anatase TiO2, Ni_Ti defect, in its lowest form at each charge
functional: DD-r²SCAN
remark: not checked against measurements
charge-state -1 relaxation volume, Fermi level pinned to the valence band edge: -2.2 Å³
relaxation volume ΔV_rel of the -1 charge state, Fermi energy at the conduction band edge: -1.9 Å³

HfO2 (space group Pca21), (V_O–V_O) defect complex, in its lowest form at each charge
functional: r2SCAN
remark: not checked against measurements
charge-state -4 relaxation volume, Fermi level pinned to the valence band edge: 5.9 Å³
relaxation volume ΔV_rel of the -4 charge state, Fermi energy at the conduction band edge: -1.2 Å³
strain derivative of the defect formation energy, dE_f/dε, for biaxial tension in the (001) plane, q = -4, EF at the VBM: -14 meV/%
formation energy strain slope, uniaxial tension ∥ [100], q = -4, EF − E_VBM = 0: 113 meV/%